Ni$_5$GaAs (P4/mmm) | GAM | density of states within about 0.4 eV of the Fermi level 0.466 states/eV per atom